DFT results

formula & space group & system & method & remark & result \\
\hline
RuCoGaSi & F4̄3m, no. 216 & Ga_Si×, 32-atom host supercell, chemical potentials taken from the elemental phases & r2SCAN & - & energy of formation -0.09 eV \\
Sr₈Ca(1 0 0) slab & I4/mmm, no. 139 & 12.4 Å thick film & HSE06 & - & E_vac − EF 2.58 eV \\
SrCaRuH₆ & F4̄3m, no. 216 & - & HSE06 & - & B0 56 GPa \\
ordered HfSb₀.₂₅As₀.₅P₀.₂₅ & P6̄m2, no. 187 & - & r2SCAN+rVV10 & doubtful: it includes the strain energy of another functional's geometry & ΔHf -1.08 eV atom⁻¹ \\
Hf₂ZrCoCu₂Al₃(1 1 0) slab & Amm2, no. 38 & 3.7 Å thick film & HSE06 & - & calculated minimum direct energy gap 0.188 eV \\
Sc₆Te₃SeS₂ & C2/m, no. 12 & Sc_Te× (site 2 of 2), periodic cell with 36 atoms & PBEsol & - & density of electronic states g(E) within roughly 0.4 eV on either side of the Fermi level 0.614 states/eV per atom \\
ZrRu2Si2 & - & (100) film, about 8 Å thick (on the ordered crystal's own axes), with Pd for the outermost Ru & rMS-RPBEl & doubtful & E_vac − EF 4.51 eV \\
ScInGaN3 & P3m1 & neutral Ga vacancy (site 1 of 2), 36-atom cell, from the pure elements & PBEsol & - & energy of formation 7.01 eV \\
NaPrTiO4 & P4/nmm & - & rMS-RPBEl & - & density of electronic states g(E) within roughly 0.4 eV on either side of the Fermi level 0.462 states/eV per atom; spin polarization around the Fermi energy 99.23 %; largest local magnetic moment (spin contribution) 1.882 μB \\
La2PtSn2 & C2/m & (010) surface, 9.3 Å film & r2SCAN+rVV10 & - & density of electronic states g(E) within roughly 0.2 eV on either side of the Fermi level 0.841 states/eV per atom \\
La₂YIn₃Te₆ & C2/m, no. 12 & Va_In× (site 1 of 2), 36-atom host supercell, chemical potentials taken from the elemental phases & r2SCAN & doubtful & energy of formation 0.40 eV \\
KIrTeSe & C2/m, no. 12 & - & HLE17 & - & mh* (harmonic average over directions) 1.262 m_0 \\
ordered Sr₁.₅Ca₇.₅BiTe₈ & P1, no. 1 & far configuration & r2SCAN & - & total magnetic moment per cell 2 μB; largest local magnetic moment (spin contribution) 0.465 μB \\
AgCu₂Al & P4mm, no. 99 & - & PBEsol+D3(BJ) & - & density of electronic states g(E) within roughly 0.4 eV on either side of the Fermi level 0.268 states/eV per atom \\
Hf₂CuSi₄(0 0 1) slab & Cmcm, no. 63 & 5.5 Å thick film & HISS & - & E_vac − EF 4.43 eV \\
Zr₂NiIr₃ & R3̄m, no. 166 & - & PBEsol & - & density of electronic states g(E) within roughly 0.4 eV on either side of the Fermi level 0.973 states/eV per atom \\